Within PBE+D3, a neutral Sn-on-Si antisite (site 1 of 2) in SnSiC2 (space group P3m1) (32-atom cell, from the pure elements) (remark: doubtful: it includes the strain energy of another functional's geometry) is found to have a formation energy E_f of 1.71 eV.
The neutral As_i defect in rhombohedral InGa6As2Sb5 (space group R3m) (42-atom cell, from the pure elements) was studied in PET-MAD-S 1.6 (machine-learned potential), where its formation energy E_f equals 2.22 eV.
Within PBEsol, the (0 0 1) C49 TiSi2 surface (3.6 Å film) is found to have a DOS near EF (about ±0.2 eV) of 0.714 states/eV per atom.
A two-dimensional crystal of monoclinic WSSe (space group Cm) (3 layers) was studied in LDA, where its reciprocal of the direction-averaged inverse hole effective mass equals 0.793 m_0.